{"formula": "ZrTa2C3", "sg": "I4/mmm, tetragonal", "case": "(001) facet, 6.8 Å film", "xc": "DFT (r2SCAN)", "mean distance to the nearest neighbour [Å]": 2.200, "distance between the film's outermost nuclei [Å]": 4.697, "shortest distance between two atoms [Å]": 2.120}
{"formula": "MnCo2Al", "sg": "Fm-3m", "case": "Cu substituting for Co, 6.25% Cu", "xc": "DFT (PBEsol)", "lattice constant a [Å]": 5.644, "mean distance from the doped site to its 8 nearest neighbours [Å]": 2.482, "change in volume per atom [%]": 1.030}